Computed values

According to r2SCAN, a neutral Cl monovacancy in rubidium hexachlorotechnetate(IV) [Fm$\bar{3}$m] (36-atom host supercell) has a mean outward relaxation of the nearest neighbours around the defect of 0.296 Å and a maximum displacement of a host atom from its unrelaxed position of 0.296 Å.

At the r2SCAN level, a neutral N monovacancy in La$_2$MnZnN (lanthanum manganese zinc nitride) [P4/mmm] (30-atom host supercell) shows a mean outward relaxation of the nearest neighbours around the defect of 0.028 Å and a maximum displacement of a host atom from its unrelaxed position of 0.085 Å.

According to HSE06, a neutral S monovacancy (site 1 of 6) in Zn$_7$S$_6$Te [Cm] (42-atom host supercell) has a mean outward relaxation of the nearest neighbours around the defect of -0.203 Å and a maximum displacement of a host atom from its unrelaxed position of 0.524 Å.

At the r2SCAN level, neutral Pd on the Ga site in Sr-Mg-Pd-Ga compound SrMgPd$_2$Ga [I$\bar{4}$m2] (25-atom host supercell) shows a mean outward relaxation of the nearest neighbours around the defect of 0.207 Å and a maximum displacement of a host atom from its unrelaxed position of 0.207 Å.